At the B2GP-PLYP-D3(BJ)//ωB97X-D3(BJ) level, gaseous YBr (name: yttrium monobromide) (remark: not checked against measurements) shows a vertical ionization energy of 6.49 eV, an adiabatic ionization energy of 6.47 eV, an adiabatic electron affinity of 0.57 eV and an anion vertical detachment energy of 0.65 eV.
At the RPBE on r²SCAN geometries level, Zn dissolved in NiSi in Pnma (chemical-potential range limited by precipitation of the pure elements or by vacancies forming spontaneously, without other compounds as competing phases) (remark: the same calculation in r2SCAN missed its lab check) shows an equilibrium activation energy of diffusion by Si vacancies, from its most stable site (Ni-rich) of 1.94 eV and an equilibrium activation energy of diffusion by Si vacancies, from its most stable site (Si-rich) of 2.86 eV.
According to RPBE//r²SCAN+rVV10, the reaction H* + H* → H2(g) (recombinative desorption) at neighbouring atoms of two dimers in one row (Si-H and Si-H) on Si(001)-2×1:H with one C substituent at the partner site of the first atom's dimer (in-plane supercell area 2.36 nm²) (remark: r2SCAN+rVV10 missed its lab check on barriers) has an activation barrier of 2.18 eV, a reverse barrier (from the adsorbed products) of 0.01 eV and an overall barrier (largest rise from any state to a later one, desorption included) of 2.18 eV.
According to PBE0-D3(BJ)/SMD//B3LYP-D4, the rupture of the Si–N linkage upon OH⁻ attack on SiF3–N(SiH3)2 (a molecular model of silicon nitride) in aqueous media (3 additional explicit waters, etchant concentration 1 mol/L, associative mechanism, alternative to the lowest-energy path located) (remark: this method missed its lab check; rough, as a constrained structure stands in for a saddle; ωB97M-V's Si-N barriers are far below those from measured etch rates) has a Gibbs energy barrier at 25 °C (largest rise from the reactants or any minimum reached first) of 77.9 kJ/mol.